DFT results

We ran r2SCAN on the nearest metal to an H on metal at interstitial H (charge -1) in amorphous In-Ga-Zn-O (In:Ga:Zn = 4:1:1) (remark: such values missed their lab check, which had only other elements; a learned potential made the glass; some sites aren't minima in HSE06; some sites include a lasting rearrangement of the glass; most sites probably have a lower form) and found that its site-averaged magnitude of C_Q for ¹¹⁵In (11 sites with In in that position) is 259 MHz, its smallest ¹¹⁵In NMR quadrupolar coupling magnitude C_Q among 11 sites where the atom in question is indium is 167 MHz, its max abs(C_Q) for ¹¹⁵In over 11 sites where that atom is In is 377 MHz, its SD (1σ) of abs(C_Q) for ¹¹⁵In over 11 In sites is 64 MHz, its size of the quadrupole coupling C_Q of ¹¹⁵In (mean over the 5 sites where it's bonded to 4 O and 1 H) is 237 MHz and its size of the quadrupole coupling C_Q of ¹¹⁵In (mean over the 6 sites where it's bonded to 5 O and 1 H) is 277 MHz.